At the r2SCAN+rVV10 level, Fe replacing Al at the 180° (11$\bar{2}$0) DW in wurtzite-phase AlN (armchair-type inversion boundary, defect charge 0, wall area per defect 107 Å²) shows a shortest bond of Fe (at its best place at the wall) of 1.95 Å, a Bader charge of Fe (at its best place at the wall) of 1.53 e, a magnetic moment of Fe (at its best place at the wall) of 3.88 μB, a shortest bond of Fe (in its preferred domain) of 1.95 Å, a Bader charge of Fe (in its preferred domain) of 1.53 e and a magnetic moment of Fe (in its preferred domain) of 3.88 μB.